We ran DFT (PBE) on the (100) surface plane of Mn$_2$Al$_5$ (space group P4/mbm, tetragonal) (13.2 Å film) and found that its DOS near E$_F$ (about ±0.2 eV) is 0.567 states/eV per atom, its spin polarisation near the Fermi level is -27.18 % and its largest atomic spin magnetic moment is 2.757 μB. We ran DFT (PBEsol) on the (010) surface of WMo2 (space group C2/m) (4.4 Å film) and found that its DOS near E$_F$ (about ±0.2 eV) is 1.054 states/eV per atom. We ran revPBE on HfZrTiN$_3$ (space group Imm2, orthorhombic) and found that its DOS near E$_F$ (about ±0.2 eV) is 0.372 states/eV per atom. We ran DFT-LDA on the (110) surface plane of VTaC$_2$ (space group P4/mmm, tetragonal) (8.7 Å film) and found that its DOS near E$_F$ (about ±0.2 eV) is 0.573 states/eV per atom. When the (11-20) surface plane of AlCu (space group R-3m, rhombohedral) (9.6 Å film) is calculated with DFT-LDA, the DOS near E$_F$ (about ±0.2 eV) is 0.383 states/eV per atom. When SiC (space group P6$_3$/mmc, hexagonal) is calculated with DFT (PBE), the DOS near E$_F$ (about ±0.2 eV) is 0.119 states/eV per atom. When Ga$_2$AsSb (space group R3m, rhombohedral) is calculated with DFT (r2SCAN) (remark: doubtful), the DOS near E$_F$ (about ±0.2 eV) is 0.016 states/eV per atom. We ran DFT (PBEsol) on the (0001) surface plane of tistarite (Ti$_2$O$_3$) (4.6 Å film) and found that its DOS near E$_F$ (about ±0.2 eV) is 0.615 states/eV per atom. We ran DFT (PBE) on the (001) surface plane of FeCo$_2$ (space group I4/mmm, tetragonal) (21.3 Å film) and found that its DOS near E$_F$ (about ±0.2 eV) is 1.010 states/eV per atom, its spin polarisation near the Fermi level is -57.83 % and its largest atomic spin magnetic moment is 2.481 μB. We ran DFT (r2SCAN) on the (100) surface of tetragonal YC2 (space group I4/mmm) (3.6 Å film) (remark: doubtful) and found that its DOS near E$_F$ (about ±0.2 eV) is 0.333 states/eV per atom. When the (010) surface of HfWO4 (space group Cmmm) (13.9 Å film) is calculated with DFT (PBE), the DOS near E$_F$ (about ±0.2 eV) is 0.723 states/eV per atom. When an isolated sheet of Hf$_3$TaSSe$_7$ (space group Cm, monoclinic) (2 layers) is calculated with PBE+D3(BJ), the DOS near E$_F$ (about ±0.2 eV) is 0.317 states/eV per atom. When Sc$_2$Nb$_2$AuAg (space group Cm, monoclinic) is calculated with DFT (r2SCAN), the DOS near E$_F$ (about ±0.2 eV) is 0.730 states/eV per atom. When LiAg$_2$ (space group P-3m1, trigonal) is calculated with WC+SOC, the DOS near E$_F$ (about ±0.2 eV) is 0.285 states/eV per atom and the avg. Fermi velocity v$_F$ is 10.87 10⁵ m/s. We ran WC on the (0001) surface plane of Sc$_3$Cd (space group P6$_3$/mmc, hexagonal) (7.8 Å film) and found that its DOS near E$_F$ (about ±0.2 eV) is 2.030 states/eV per atom. We ran DFT-LDA on TiAl3-type TaPd$_3$ and found that its DOS near E$_F$ (about ±0.2 eV) is 0.381 states/eV per atom and its avg. Fermi velocity v$_F$ is 5.117 10⁵ m/s.